{"compound": "clean Si(001)-(2×1) with a top layer of As", "system": "reaction In (adatom) + As (top layer) → In (top layer) + As (adatom) (an adatom's exchange into the top layer), lateral cell area of 2.36 nm²", "method": "RPBE//r2SCAN+rVV10", "remark": "not checked against measurements; a higher saddle may lie on the way", "reaction barrier [eV]": 1.46, "backward reaction barrier [eV]": 0.69}
{"compound": "amorphous SiO2 with 4.1 OH/nm²", "system": "reaction O-H* + O-SiI3* → (O)2SiI2* + HI (later ligand exchange; following O-H* + SiI4 → O-SiI3* + HI; the grafted Si is bonded to one O of the surface), lateral cell area of 1.45 nm²", "method": "r2SCAN+rVV10", "remark": "this method missed its lab check on barriers; one patch of a glass that a learned potential made", "reaction barrier [eV]": 1.30, "activation energy of the reverse reaction starting from the adsorbed products [eV]": 1.24}
{"compound": "otherwise clean Si0.5Ge0.5(001)-(2×1) coherently strained to Si (−2.0% strain)", "system": "reaction PHC(CH3)3* → PC(CH3)3* + H* (decomposition of an adsorbed fragment; the group's H moves to a surface Ge atom that is three or more bonds from its site, and its P atom bonds to a surface Si atom that is two bonds from its site) at the two atoms of one dimer (Si-PHC(CH3)3 and Si-H), lateral cell area of 2.36 nm²", "method": "r2SCAN+rVV10", "remark": "this method missed its lab check on barriers; may be too high, as neighbouring dimers tilt alike at a saddle; one random arrangement of the alloy", "reaction barrier [eV]": 1.01, "backward reaction barrier [eV]": 1.16}
{"compound": "Ge(001)-(2×1)-H surface", "system": "reaction GeH4(g) + H* → GeH3* + H2(g) (exchange with a surface group; the molecule's Ge atom gives one of its own H atoms to the leaving group, and takes the surface's) at a surface Sn atom next to Ge, lateral cell area of 2.56 nm²", "method": "ωB97M-V//r2SCAN+rVV10", "remark": "not checked against measurements", "energy barrier measured from the adsorbed state [eV]": 2.26, "transition state energy with respect to the isolated reactants [eV]": 1.98, "effective energy barrier including the desorption step (largest climb from any state to any later state) [eV]": 2.26}
{"compound": "pristine α-Al2O3(0001)", "system": "etch step CH3Cl(g) → CH3 (on 1 O) + Cl (on 1 Al), with the surface's O-Al and O-Al formed (CH3Cl breaking its C-Cl bond), A = 1.37 nm² per surface cell", "method": "r2SCAN+rVV10", "remark": "not checked against measurements", "energy barrier from the adsorbed state [eV]": 1.12, "TS energy relative to separated reactants [eV]": 0.16, "backward reaction barrier [eV]": 2.04}
{"compound": "CaMgSi2O6 (amorphous)", "system": "reaction Ca-O + NH3 → Ca-NH2 + H-O of one molecule with one Ca-O bond, for the bond with the lowest-lying transition state identified", "method": "r2SCAN+rVV10", "remark": "barely checked against measurements; a learned potential made the glass; probably about 0.2 eV too low, to judge by coupled cluster on molecules; the search is unsure in glasses with a metal; the attacked bond doesn't fully break; includes the molecule's move from another atom, where it may react more easily", "transition-state energy above the molecule's lowest state beside the bond [eV]": 1.09}
{"compound": "hydroxylated HfO2(-111) of the monoclinic phase, with 2.3 terminal and 2.3 bridging OH groups per nm²", "system": "reaction O-H* + SiH3Cl → O-SiH3* + HCl (first ligand exchange), lateral cell size 1.31 nm²", "method": "rev-vdW-DF2//r2SCAN+rVV10", "remark": "r2SCAN+rVV10 missed its lab check on barriers; a higher saddle may lie on the way; a lower path may exist; other bonds change too", "reaction barrier with respect to the adsorbed initial state [eV]": 1.26, "E_TS relative to the separated reactants [eV]": 0.07, "reverse barrier, transition-state energy minus that of an intermediate [eV]": 1.72, "overall E_a (max. rise from any state to a later state, incl. desorption) [eV]": 1.50}
{"compound": "clean Si0.75Ge0.25(001)-(2×1) strained to Si (−1.0%)", "system": "reaction Bi (adatom) + Si (top layer) → Bi (top layer) + Si (adatom) (an adatom's exchange into the top layer), lateral cell area of 2.36 nm²", "method": "r2SCAN+rVV10", "remark": "not checked against measurements; one random arrangement of the alloy", "reaction barrier [eV]": 1.32, "backward reaction barrier [eV]": 1.39}